Simulation summary

Crystal; Case; Functional; Remark; Harmonic wavenumber [cm-1]
α-cristobalite SiO2(101) surface with 4.9 single silanol groups per nm²; "band of the Si-O stretch of OH bonded to Si (mixed with the motion of the slab's own bonds; bend of OH bonded to Si; the lower in wavenumber of 2 such; one mode per cell) at the reacting site before the step Zn-O-H* + Hf(NMe2)4 → Zn-O-Hf(NMe2)3* + HNMe2 (earlier: ZnMe2 binds at O-H and loses Me as CH4, then H2O replaces the grafted group's Me with OH, releasing CH4), lateral cell size 1.6 nm²"; rev-vdW-DF2; such values missed their lab check in r2SCAN+rVV10; 881